DFT results

| Crystal | Space group | Case | Method | Remark | Result | experiment |
|---|---|---|---|---|---|---|
| W2MoSe2S4 | P-6m2, hexagonal | substitutional F on the Se site (F_Se) | HSE06 | - | ε(0/+) − Ev 0.98 eV; Ec − ε(0/+) 0.49 eV | - |
| β-PbO | Pbcm | Bi on Pb's site | HSE06 | further charges may be stable | ε(0/+) − Ev 2.96 eV; Ec − ε(0/+) 0.00 eV | - |
| LaPS4 | I41/acd, tetragonal | substitutional Eu on the La site (Eu_La), Wyckoff position 8b at (0, 0.25, 0.12) | r2SCAN+rVV10 with HSE06 band edges | - | ε(-/0) − Ev 1.77 eV; Ec − ε(-/0) 1.76 eV | - |
| BaSrZn2O2Se2 | P3m1, trigonal | interstitial H atom (H_i) | HSE06 | - | ε(-/+) − Ev 2.64 eV; Ec − ε(-/+) 0.49 eV | - |
| BiSiTe3 | P-31m, trigonal | substitutional I on the Te site (I_Te) | HSE06 | - | ε(-/+) − Ev 0.96 eV; Ec − ε(-/+) 0.21 eV | - |
| wurtz-stannite Li2CdSiS4 | - | substitutional In on the Cd site (In_Cd) | HSE06 | - | ε(0/+) − Ev 2.89 eV; Ec − ε(0/+) 0.97 eV; ε(-/0) − Ev 2.91 eV; Ec − ε(-/0) 0.96 eV | - |
| Te2SO7 | Pmn21, orthorhombic | interstitial H atom (H_i) | r2SCAN+rVV10 with HSE06 band edges | - | ε(-/+) − Ev 3.35 eV; Ec − ε(-/+) 1.61 eV | - |
| Rh2O3 (rhodium sesquioxide) | Pbcn, orthorhombic | O self-interstitial (O_i) | r2SCAN with HSE06 band edges | - | ε(0/2+) − Ev 0.77 eV; Ec − ε(0/2+) 1.77 eV; ε(2-/0) − Ev 2.36 eV; Ec − ε(2-/0) 0.18 eV | - |
| alpha-Al2O3 | R-3c | interstitial O | HSE06 | the host may rearrange around O_i(+2) | ε(+/2+) − Ev 0.10 eV; Ec − ε(+/2+) 8.01 eV | - |
| InGaZnO4 (IGZO) | P2/m, monoclinic | vacant Ga site (Vac_Ga), ordered alloy | r2SCAN | the host may rearrange around v_Ga(0); v_Ga can rearrange into a lower defect | ε(3-/0) − Ev 0.66 eV | - |
| cubic zinc(II) selenide | - | substitutional Li on the Zn site (Li_Zn) | HSE06 | - | ε(-/0) − Ev 0.11 eV; Ec − ε(-/0) 2.31 eV | ZnSe (F-43m): defect level above the valence band = 114 meV (for Li, acceptor, ground state) |
| Ag2GaBO4 | I-4 | Be on B's site | HSE06 | further charges may be stable | ε(-/0) − Ev 0.71 eV; Ec − ε(-/0) 1.36 eV | - |
| cubic scandia | - | vacant Sc site adjacent to substitutional Mg on the Sc site (Vac_Sc–Mg_Sc) | r2SCAN | Mg_Sc–v_Sc(+1) can rearrange into a lower defect; the host may rearrange around Mg_Sc–v_Sc(+1) | ε(0/+) − Ev 0.20 eV | - |
| Li8PbO6 (octalithium plumbate) | R-3, rhombohedral | vacant Pb site (Vac_Pb) | HSE06 | - | ε(4-/3-) − Ev 2.38 eV; Ec − ε(4-/3-) 1.70 eV | - |
| Ga(IO3)3 (gallium iodate) | P63, hexagonal | O self-interstitial (O_i) | r2SCAN with HSE06 band edges | - | ε(+/2+) − Ev 1.34 eV; Ec − ε(+/2+) 3.57 eV; ε(0/+) − Ev 1.81 eV; Ec − ε(0/+) 3.10 eV; ε(2-/0) − Ev 2.58 eV; Ec − ε(2-/0) 2.32 eV | - |
| Ca2AgBiS4 | Fmm2, orthorhombic | substitutional Li on the Ca site (Li_Ca) | HSE06 | further charges may be stable | ε(-/0) − Ev 0.00 eV; Ec − ε(-/0) 1.31 eV | - |